Computed values

Formula	Space group	Case	Method	Remark	Result
amorphous In-Ga-Zn oxide (In:Ga:Zn = 10:1:1)	-	In atom (bonded to 5 O; 3.31 Å from the defect) at an O vacancy holding one H (charge +1; as H on metal; the missing O was bonded to 3 In and 1 Zn; nearest metals In at 2.1 Å, In at 2.2 Å, Zn at 2.4 Å, In at 2.8 Å and In at 3.4 Å)	r²SCAN	not checked against measurements; a learned potential made the glass; without the cell's charged background, about 0.2 eV higher per unit of positive charge; with the core hole its sign may differ	ΔEB(In 1s, initial state) with respect to the pristine-film In average 0.06 eV; initial-state In 1s core-level shift (CLS) from the same atom's binding energy in the pristine structure 0.24 eV
tetragonal MoSi2	I4/mmm	freestanding [110]-oriented nanowire, 1.26 nm in diameter,, 42-atom Mo14Si28 repeat unit, axial transport at 300 K	PBEsol on rescaled r2SCAN geometries	not checked against measurements; functionals differ widely on its moments; its moments gain little, and may vanish with more k-points	ballistic conductance 4.07 G₀; ballistic conductance per unit area 0.255 ×10¹⁵ S/m²; ballistic G/A as a fraction of the bulk value 2.10; conductivity relative to bulk at the same constant relaxation time 0.518; percentage of ballistic conductance carried by majority-spin electrons 51 %
amorphous ternary oxide containing gallium and zinc in a mole ratio of 5 to 1	-	Ga atom (bonded to 4 O at 1.83 to 1.89 Å), non-defective cell, melt-quench realization 2	LAK on r2SCAN geometries	such values missed their lab check; a learned potential made the glass	⁷¹Ga C_Q 12.1 MHz
Pca21-phase Hf0.5Zr0.5O2 with calcium on 3.12% of its cation sites, 1.56% of its O sites vacant to compensate and a further 3.12% vacant without compensation	-	fully relaxed, one Zr16Hf15CaO61 special quasirandom structure (SQS), single-domain, x_1 along the long axis and x_3 along P, with P referenced to fluorite	r²SCAN	not checked against measurements	elastic stiffness constant C11 359 GPa; elastic stiffness constant C22 385 GPa; elastic stiffness constant C33 381 GPa; elastic stiffness constant C23 128 GPa; elastic stiffness constant C13 111 GPa; elastic stiffness constant C12 139 GPa
F_i in a-In-Ga-Zn-O (In:Ga:Zn = 4:1:1)	-	site of a twofold-coordinated fluoride anion at charge -1, F–Ga and F–In distances of 1.88 and 2.32 Å respectively, Fermi energy at the conduction band edge, with respect to ½F2	HSE	a learned potential made the glass; not checked against measurements; one site in one model	E_f (q = -1) -2.57 eV
clean (-111) face of HfO2 in the monoclinic phase	-	C atom (bonded to 2 H, C and Al; C-C 1.54 Å, C-Al 1.98 Å) of intact adsorbed AlEt3, coverage 0.76 × 10¹⁴ cm⁻²	r2SCAN ΔSCF on r2SCAN+rVV10 geometries	not checked against measurements	XPS chemical shift of C 1s with respect to C bound to 2 H, C and Al in gaseous triethylaluminium -1.24 eV; initial-state part of the C 1s shift (relative to C bonded to 2 H, C and Al in gaseous AlEt3) -0.34 eV; final-state (screening) part of the C 1s shift (relative to C bonded to 2 H, C and Al in gaseous AlEt3) -0.90 eV
Al(acac) adsorbed on Mo(321)	-	acac: acetylacetonate	r2SCAN+rVV10//rev-vdW-DF2	the same calculation in rev-vdW-DF2 missed its lab check	ΔEf [Al(s), CH4(g), H2O(g), H2(g) reference] 1.08 eV
α-quartz SiO2	-	chromium at the silicon position, charge -1, spin 3/2, about C2 symmetry, nucleus: O with 1 Si at 1.57 Å and 1 Cr at 1.85 Å, 1.85 Å from the atom with the most spin, mean of 2 alike	HSE	-	¹⁷O HFC principal value Aii (lowest in magnitude) -4.66 MHz; ¹⁷O A-tensor eigenvalue of intermediate magnitude -8.10 MHz; ¹⁷O HFC principal value Aii (greatest in magnitude) -12.7 MHz; core-polarization contribution to the ¹⁷O isotropic hyperfine coupling constant 1.29 MHz
gas-phase dissociative ionization e⁻ + BCl3(NMe3) → BCl2(NMe3)⁺ + Cl + 2 e⁻	-	-	B2GP-PLYP-D3(BJ)//ωB97X-D3(BJ)	not checked against measurements	minimum energy thermochemically required for the reaction at 0 K 9.99 eV
wurtzite Ga0.75Sc0.25N doped with 16.7% B on the cation sites	-	zero stress, single Ga28Sc12B8N48 SQS, homogeneous polarization switching via the nonpolar h-BN-like phase	HSE06 on r2SCAN+rVV10 geometries	-	calculated band gap (at the transition state) 3.01 eV
C2H3Cl⁺ → H⁺ + CHClCH in the gas phase	-	parent molecule: chloroethylene	ωB97M-V//ωB97X-D3(BJ)	not checked against measurements	0 K dissociation energy 8.49 eV
reaction CoCp2* → Co(Cp)* + (Cp)* on Al/Co-terminated CoAl(110)	-	-	RPBE//rev-vdW-DF2	the saddle has no imaginary mode on a rigid slab; DFT didn't follow the whole path	transition-state energy relative to the gas-phase reactant 0.99 eV
a shorted capacitor of wurtzite AlN (0001) between W(110) electrodes	-	8 cation planes thick, bcc W strained to fit the film, abrupt single-domain model, polarized from bottom to top, with one N moved from the film's outermost layer into the electrode at the top interface, one per 42 Å², neutral cell, planes counted from the interface that the polarization points away from	r2SCAN+rVV10	not checked against measurements	mean Bader charge per cation in cation plane 1 2.39 e; mean Bader charge per cation in cation plane 2 2.40 e; mean Bader charge per cation in cation plane 3 2.40 e; mean Bader charge per cation in cation plane 4 2.40 e; mean Bader charge per cation in cation plane 5 2.40 e; mean Bader charge per cation in cation plane 6 2.40 e
wurtzite AlN with Li on 4.17% of the cation sites and Hf on 8.33% of the cation sites	-	stress-free, one quasi-random Al42Hf4Li2N48 cell, single domain	GGA-PBEsol	not checked against measurements	elastic stiffness constant C11 330 GPa; elastic stiffness constant C12 132 GPa; elastic stiffness constant C13 114 GPa; elastic stiffness constant C33 284 GPa; elastic stiffness constant C44 100 GPa
the first transition state in the aqueous cleavage of the Si-O bond of Si(OSiH3)2(OH)-OSiH3 (a cluster model of SiO2) by F⁻	-	3 further explicit waters, etchant at 1 mol/L, associative path; at this point: Si-F forms	ωB97M-V/SMD//B3LYP-D4	-	Wiberg bond order (WBO) of the silicon–oxygen bond to the leaving group 0.69; intrinsic atomic orbital (IAO) charge on the Si center 1.90 e; charge of the departing O atom in the intrinsic atomic orbital basis -1.01 e; Wiberg bond index (WBI) for the incipient Si–F bond 0.24
H interstitial in amorphous In-Ga-O (In:Ga = 1:2)	-	model 5 (180 atoms/cell)	HSE06 (relaxed in HSE06) + transition-state theory with r2SCAN prefactors	a learned potential made the glass; the activation energy is too high, to judge by measurements	trap-limited defect diffusivity at 100 °C as log10(D in cm²/s), EF at the CBM, trapping in charge state -1 -18.3; trap-limited defect diffusivity at 200 °C as log10(D in cm²/s), EF at the CBM, trapping in charge state -1 -14.6; trap-limited defect diffusivity at 300 °C as log10(D in cm²/s), EF at the CBM, trapping in charge state -1 -12.1; trap-limited defect diffusivity at 400 °C as log10(D in cm²/s), EF at the CBM, trapping in charge state -1 -10.4
beta-Si3N4	-	zirconium at the silicon position, most stable configuration of each charge state	DD-r2SCAN	not checked against measurements	trap level Et − Ev (0/-1) 5.08 eV; pressure coefficient of the (0/-1) charge transition level with respect to the valence band edge 10 meV/GPa; shift per unit pressure of the (0/-1) trap depth measured from the conduction band edge, EC − ET 4 meV/GPa
gas-phase dissociative ionization e⁻ + nPrCHO → CH3CH2CHCHO + H⁺ + 2 e⁻	-	parent molecule: butanal	ωB97M-V//ωB97X-D3(BJ)	-	minimum energy thermochemically required for the reaction at 0 K 17.24 eV
amorphous In-Ga-Zn-O (In:Ga:Zn = 1:1:2)	-	Zn atom (bonded to 4 O at 1.94 to 2.02 Å) (the higher in coupling of 2 such), non-defective cell, melt-quench realization 1	HSE06 on r2SCAN geometries	such values missed their lab check; a learned potential made the glass	zinc-67 quadrupolar coupling C_Q 22.5 MHz
gas-phase dissociation Se(OH)(OiPr) → Se(OiPr) + OH	-	-	ωB97M-V//ωB97X-D3(BJ)	not checked against measurements	bond dissociation energy at 0 K 2.82 eV
amorphous ternary oxide containing indium and gallium in a mole ratio of 1 to 1	-	Ga atom (bonded to 5 O; 3.71 Å from the defect) at an O vacancy holding one H (charge -1; as H on metal; the missing O was bonded to 1 In and 2 Ga; nearest metals Ga at 1.9 Å, Ga at 2.0 Å, In at 2.2 Å, In at 3.1 Å and Ga at 3.2 Å)	LAK on r2SCAN geometries	such values missed their lab check; a learned potential made the glass; it may ionize in a larger cell; metals trap two of the electrons, and in HSE06 such forms are almost never as stable as charge +1	⁷¹Ga C_Q 17.4 MHz
Si	-	selenium on a lattice site, charge +1, spin 1/2, about Td symmetry, nucleus: Se with 4 Si at 2.51 to 2.54 Å, part of the defect, 2.51 Å from the atom with the most spin	HSE	the isotropic part lacks core polarization; in a test radical the isotropic part was over 25% off the all-electron value	isotropic ⁷⁷Se hyperfine coupling constant 1806 MHz; ⁷⁷Se dipolar hyperfine constant T (A∥ = A_iso + 2T) 0.00 MHz
GaN	-	interstitial molybdenum atom, N↑ − N↓ equivalent to 0 μB at q = +4 and 1 μB at q = +3, higher-lying local minimum at q = +3	HISS	a lower electronic state was found; an unsure charge correction; such values missed their lab check	photoluminescence linewidth at 0 K for recombination of a conduction-band electron with the defect in charge state +4 0.46 eV
cubic RhSi	P213	stoichiometric compound	RPBE + transition-state theory with r2SCAN vibrations	the same calculation in r2SCAN missed its lab check on diffusion in compounds; a lower path may exist	Arrhenius activation energy of the Si net-transport diffusion coefficient (not the tracer one) at 300 °C 1.70 eV; log₁₀(D / cm² s⁻¹) for net Si transport at 100 °C (non-tracer) -23.8; log₁₀(D / cm² s⁻¹) for net Si transport at 300 °C (non-tracer) -15.8; log₁₀(D / cm² s⁻¹) for net Si transport at 400 °C (non-tracer) -13.6
zinc blende GaN with Mg on 25% of the cation sites and Nb on 12.5% of the cation sites	-	stress-free, one quasi-random Ga30Mg12Nb6N48 cell	GGA-PBEsol	not checked against measurements	unit-cell edge length a 4.593 Å
fcc Tl	-	structure optimized with r2SCAN	GGA-PBEsol	the lattice has imaginary phonons at 295 K in one or more functionals	ballistic conductance per unit area across the (001) plane 0.929 ×10¹⁵ S/m²; ballistic conductance per unit area across the (110) plane 0.898 ×10¹⁵ S/m²; ballistic conductance per unit area across the (111) plane 0.952 ×10¹⁵ S/m²
TiHNCl on N/Ti-terminated TiN(100)	-	-	r2SCAN+rVV10//rev-vdW-DF2	the same calculation in rev-vdW-DF2 missed its lab check	ΔEf [Ti(s), HCl(g), NH3(g), H2(g) reference] -3.07 eV
TiO2/GeO2 superlattice (rutile phase, (001) stacking)	-	repeating sequence of 3 then 3 cation planes, unstressed cell	DFT-LDA	not checked against measurements	E_form from 0.5 rutile-type TiO2 + 0.5 rutile-type GeO2 98.7 meV per formula unit
Fe diffusion in fcc Cu (bulk)	-	-	GGA-PBEsol	the same calculation in r2SCAN missed its lab check	diffusion barrier of the Fe_CuV_Cu pair 0.92 eV
CH3CH2CH3(ads) → CH3CHCH3(ads) + H(ads) on C54-TiSi2(131) (Si/Ti termination, a < b < c)	-	-	harmonic transition-state theory on RPBE//rev-vdW-DF2	-	base-10 logarithm of the forward reaction rate constant in s⁻¹ at 200 °C 1.5; base-10 logarithm of the forward reaction rate constant in s⁻¹ at 300 °C 3.4; base-10 logarithm of the forward reaction rate constant in s⁻¹ at 400 °C 4.7; log₁₀(k_−1/s⁻¹), reverse step, per site with θ = 1 for each reacting adsorbate, T = 300 °C 8.9; log10 γ at 300 °C, γ = reaction probability per gas-surface collision -12.4
planar-constrained hexagonal h-AlN with 16.7% of the cations replaced by In	-	Al40In8N48 SQS supercell, one configuration, coherent with wurtzite (0001) at +2% biaxial strain	DFT-LDA	not checked against measurements	ΔE vs. wurtzite film 344.8 meV per formula unit
polar orthorhombic (Pca21) Hf0.75Zr0.25O2	-	stress-free, one quasi-random Hf24Zr8O64 cell	GGA-PBEsol	-	mean static dielectric constant at fixed strain 23.2; static dielectric constant along the long a axis at fixed strain 20.6; clamped static relative permittivity along b 25.7; static dielectric constant parallel to the polarization axis c at constant strain 23.4